First-principles data

formula; space group; method; bulk modulus [GPa]
orthorhombic BaCoO5Y2; #71; r2SCAN+U; 142
tetragonal CoGeNb4; #124; GGA-PBEsol; 199